Calculated properties

According to r²SCAN, a monoclinic ordered TiGe0.5Si1.5(100) slab (No. 5) (6.4 Å thick film) has a surface formation energy of 1.84 J m-2.

According to r²SCAN, Li substituting for Mg in MgSiN2 (R-3m) (1 in 7) has an a-axis lattice constant of 2.821 Å, a c-axis length of 14.48 Å, a mean distance between the dopant and its 6 nearest neighbours of 2.163 Å and a ΔV/V (per-atom volumes) of -0.668 %.